First-principles data

| Crystal | Symmetry | System | Method | Remark | Distance between the Sr-O neighbours that the load stretches most (at 12.5% tensile strain) [Å] | Distance between the Sr-O neighbours that the load stretches most (at 15% tensile strain) [Å] | Distance between the Sr-O neighbours that the load stretches most (at 17.5% tensile strain) [Å] | Distance between the Sr-O neighbours that the load stretches most (at 20% tensile strain) [Å] | Distance between the Sr-O neighbours that the load stretches most (at 22.5% tensile strain) [Å] | Distance between the Sr-O neighbours that the load stretches most (at 25% tensile strain) [Å] |
|---|---|---|---|---|---|---|---|---|---|---|
| cubic SrTiO3 (strontium titanate) | #221 | cubic perovskite structure, in tension along [110], other stresses relaxed | r²SCAN | in r2SCAN the structure is unstable, or nearly so, even before it's strained; run without spin, though a magnetic state lies lower at the highest stress | 3.108 | 3.177 | 3.246 | 3.315 | 3.384 | 3.453 |